PBEsol predicts that RbCsZnO2 in I4mm has a mean electron effective mass of 0.52 m_e.